Simulation summary

According to DFT-PBEsol, Tl₃Bi₃Te₅Se (#8) has an elastic Debye temperature of 142.4 K.
According to DFT-PBEsol, ScSiGe (#63) has a theoretical band gap of 0.00 eV.
According to MACE-MPA-0 (machine-learned potential), PdCu₄In (#216) has a longitudinal speed of sound in a polycrystal of 4.200 km/s, a transverse speed of sound in a polycrystal of 2.032 km/s and an elastic Debye temperature of 282.0 K.
At the WC level, MgCd₂S₃ (#156) shows a theoretical band gap of 1.47 eV.
According to DFT-PBEsol, NbW4CrN6 (P-6m2) (spins ferromagnetic) has a volume of 9.8 Å³ per atom.
According to MS-B86bl, NiAuIn (#74) (uniaxial strain ε = -0.8% along [010]) has a density of states within about 0.2 eV of the Fermi level of 0.471 states/eV per atom.
According to hybrid DFT (HSE06), W₂Ru₅ (#166) ((0001) in-plane biaxial strain of -1.2%) has a density of states within about 0.2 eV of the Fermi level of 0.835 states/eV per atom, an energy relative to the unstrained cell of 8.229 meV/atom and a mean in-plane stress, positive in tension of -8.018 GPa.
At the PET-OMat-S (machine-learned potential) level, Ti₅Co₄Al (#123) ((110) in-plane biaxial strain of -3%) shows an energy relative to the unstrained cell of 18.42 meV/atom and a mean in-plane stress, positive in tension of -7.386 GPa.
At the DFT (r2SCAN) level, Zr₂CoNi (#38) (-3% strain along [001], no Poisson relaxation) shows a density of states within about 0.2 eV of the Fermi level of 0.799 states/eV per atom, a mean Fermi velocity of 3.190 10⁵ m/s, an energy relative to the unstrained cell of 9.449 meV/atom and a uniaxial stress, positive in tension of -6.182 GPa.
Experiment gives ZnTe (F-43m) an electron mass of 0.12 m_e (average weighted mass). At the PBEsol+D3 level, hexagonal ZnTe (#186) shows an electron effective mass of 0.09 electron masses.
At the DFT (r2SCAN) level, Ac₂OH₄ (#166) shows a bulk modulus of 81 GPa.
At the DFT (LDA) level, FeCo3B4 (Pm) (-2.25% uniaxial strain along [010]) shows a magnetic moment of 0.11 μB per atom.
According to MACE-MPA-0 (machine-learned potential), Fe₃GaZn₂ (#123) has a volume of 12.8 Å³ per atom.
According to DFT (r2SCAN), Au₂CuZn (#123) has a density of states within about 0.2 eV of the Fermi level of 0.260 states/eV per atom.
According to DFT (r2SCAN), Au₄Ni (#139) has a density of states within about 0.2 eV of the Fermi level of 0.465 states/eV per atom.
According to PET-OMat-S (machine-learned potential), ordered In₀.₃Ga₀.₃Al₀.₄P₀.₆As₀.₄ (#8) (remark: without LO-TO splitting) has a highest zone-center phonon of 430 cm⁻¹.